Computed values

MgGa2Se4 [I-4] was studied in WC, where its electron band mass equals 0.16 m0.
Within GGA-PBEsol, Mg2LaNbO6 [I4/m] is found to have an electron band mass of 0.33 m0.